{"formula": "Pb(OH)Cl", "sg": "Pnma", "case": "(101) surface, ending in Cl over H, from the bulk band edges", "xc": "r2SCAN", "IP [eV]": 6.29}